* CoRhScSi2 (I-4m2), (100) surface, film thickness 3.8 Å: DFT-r2SCAN density of electronic states g(E) within roughly 0.2 eV on either side of the Fermi level 0.765 states/eV per atom
* NaTi7Al4N4 (Pm), close pair: HISS (remark: doubtful: it includes the strain energy of another functional's geometry) pairwise interaction energy ΔE_int (positive = repulsive) 0.048 eV
* CsVS2 (C2/c), (100) surface, 10.2 Å film: DFT (LDA) (remark: doubtful: it includes the strain energy of another functional's geometry) γ_surf 0.28 J m-2
* V2Ti2GeSi (P4mm), substitutional hafnium on the vanadium site, 1 out of 8: SG4 (remark: doubtful: it includes the strain energy of another functional's geometry) substitution energy 0.80 eV
* ordered GaSe0.75S0.25 (Cm), freestanding sheet, layer number N = 1: r2SCAN+D3(BJ) enthalpy of formation -0.66 eV atom⁻¹
* Ru5NbSi4 (P4/mmm), (110) surface, film thickness 8.2 Å: PET-OMAD-S (machine-learned potential) γ_surf 2.15 J m-2
* KGeNO (Pca21): DFT-PBEsol calculated lowest direct bandgap 2.879 eV
* Nb5Se4 (I4/m): DFT-PBEsol average volume per atom 18.4 Å3/atom
* Na2CsH3 (Immm): DFT-HSE06 average volume per atom 19.8 Å3/atom
* ZnCd2SeTe2 (Cm), (010) surface, film thickness 4.4 Å: DFT-PBEsol conduction band minimum below the vacuum level 3.41 eV
* ordered Ga0.7Al0.3 (C2/m), (110) surface, film thickness 7.7 Å: DFT-HSE06 calculated bandgap energy 0.00 eV
* RbGeSbBr6 (P312), neutral bromine monovacancy, 27-atom supercell: DFT-HSE06 calculated highest occupied to lowest unoccupied eigenvalue gap 1.353 eV, total spin magnetic moment of the cell 1 μ_B, highest spin magnetic moment among all atomic sites 0.358 μ_B